Computed values

According to r2SCAN+rVV10, Rb2CePaS4 (P2/m, #10) has a cell volume per atom of 28.7 Å^3/atom.
According to r2SCAN+U shifted to the HSE06 gap, BaTm2CoO5 (Pnma, #62) has a RI at 589 nm (along a) of 2.07, a b-axis refractive index at 589 nm of 2.03 and a refractive index n in the crystallographic c direction at λ = 589 nm of 2.05.
At the DFT-r2SCAN level, FeCo3Zn2 (Cmmm, #65) shows a mean Bader basin volume V_Bader of Fe of 10.8 Å3, a mean Bader basin volume V_Bader of Co of 12.0 Å3 and a mean Bader basin volume V_Bader of Zn of 11.6 Å3.
According to r2SCAN+rVV10, K4ICl3 (Cmmm) has an electron effective mass along a of 0.42 mₑ, an electron effective mass along b of 0.43 mₑ and a conduction-band effective mass along c of 0.44 mₑ.